Calculated properties

Crystal & Case & Functional & Remark & Work function φ [eV] \\
\hline
ScGeGaTe$_4$ & two-dimensional crystal & r2SCAN & doubtful & 5.2 \\
MoReSe$_4$ & two-dimensional crystal & PBEsol & - & 4.3 \\
Pt$_3$Ge$_5$S$_3$Se$_5$ & two-dimensional crystal & PBEsol & - & 4.3 \\
NiO & two-dimensional crystal, at the lattice parameters of SnO & PBEsol & - & 5.0 \\
HfTaSe$_2$Te$_2$ & two-dimensional crystal & PBE & doubtful & 4.7 \\
ZrSnSe$_4$ & two-dimensional crystal, isotropic in-plane strain of -1.5% & PBE & - & 5.7 \\
AlVTe$_4$ & two-dimensional crystal, isotropic in-plane strain of +0.8% & PBEsol & - & 5.0 \\
NbOS & two-dimensional crystal & PW91 & - & 6.0 \\
C & sheet, -0.8% biaxial strain in its plane & WC & doubtful & 4.2 \\
HfMoTe$_4$ & two-dimensional crystal & LAK & - & 5.3 \\
Fe2SSe & sheet, +3% uniaxial strain along a shortest lattice vector & PBEsol & doubtful: the k-mesh, or the interpolation on it, may be too coarse & 4.6 \\
NbS$_2$ & two-dimensional crystal & PBE & - & 6.1 \\